ZrAuGa in P6₃/mmc by rSCAN => formation enthalpy -0.63 eV per atom
Ag₂RhCu in P4mm by TPSS => formation enthalpy 0.14 eV per atom
AgScMnCl6 in P312 by MACE-MPA-0 (machine-learned potential) => formation enthalpy -1.50 eV per atom
CaLaZnIn in F4̄3m by MS-PBEl => formation enthalpy -0.43 eV per atom
Ti2TaNb3 in P3m1 by MACE-MPA-0 (machine-learned potential) => formation enthalpy 0.01 eV per atom
TaNb₃B₃C in Cm by WC (remark: doubtful: it includes the strain energy of another functional's geometry) => formation enthalpy -0.63 eV per atom
ordered Sr₁.₇₅Ca₀.₂₅P in R3m by r²SCAN+rVV10 => formation enthalpy -1.01 eV per atom
FeCoSnSi₃ in C2 by PBEsol => formation enthalpy -0.22 eV per atom
InGa₃Al₃N₇ in R3m by LDA (remark: doubtful: it includes the strain energy of another functional's geometry) => formation enthalpy -1.07 eV per atom
YV₂Al₄ in I4/mmm by PBEsol => formation enthalpy -0.35 eV per atom
ordered SnSi₀.₅Ge₀.₅Se₃ in P2₁ by r²SCAN+rVV10 => formation enthalpy -0.42 eV per atom
InAl3P4 in I-42m by r²SCAN => formation enthalpy -0.65 eV per atom
antiperovskite Na₃OI by r²SCAN => formation enthalpy -1.50 eV per atom
TiNb₅Fe₄Pd₂ in I4/mmm by GAM => formation enthalpy 0.08 eV per atom
InTlBi₂ in I4̄2d by SevenNet-0 (machine-learned potential) => formation enthalpy 0.09 eV per atom
ScZr₄Tl in Cmmm by HSE06 => formation enthalpy -0.14 eV per atom